{"formula": "Al2NP", "sg": "R3m", "case": "Pm order with 50% unlike pairs", "xc": "r2SCAN+D3(BJ)", "energy relative to the R3m order [meV/atom]": 0.000}